Calculated properties

formula, space group, system, functional, remark, result
F5 K4 Rb1, -, "thin film exposing the (110) face, approx. thickness: 11 Å, orientation: {321} (parent cubic basis), substitution: Tl for outermost K", SOGGA, -, IP 6.08 eV
CrPd2Au, P4/mmm, "W substituting for Cr, 1 in 8", DFT (PBEsol), -, substitution energy 0.23 eV
Al2 N4 Si1 Zn1, I-42m, -, DFT (PBEsol), doubtful: it relaxed to a cell whose proportions differ from the given one's by over 8%, average volume per atom 10.4 Å³ per atom
Cu1 Ni1 Ru1, P3m1, "substitutional Ag on the Ru site, 1 in every 9 substituted", r²SCAN+SOC, -, electronic density of states near the Fermi level (within about 0.4 eV) 1.111 states/eV per atom
Bi2 Rh2 Y1, Pmmn, -, rev-vdW-DF2, -, electronic density of states near the Fermi level (within about 0.2 eV) 0.612 states/eV per atom
Au2 In1 Mg3, P4/mmm, -, DFT (r2SCAN), -, a-axis length 3.266 Å; c 10.87 Å; mass density 8.327 g/cm3; mean nearest-neighbour distance 2.873 Å; separation of the closest pair of atoms 2.803 Å
Al1 Ga1 Mg1 S2 Se1 Te1, P1, -, PBEsol+D3(BJ), -, formation energy referenced to the P1 phases of MgGaAlSe3Te and MgGaAlS3Te -0.213 meV atom⁻¹
Bi1 Sb1 Se3, Pmn2_1, "two-dimensional structure, 2 layers thick", r²SCAN+D3(BJ), -, calculated Eg^dir 1.204 eV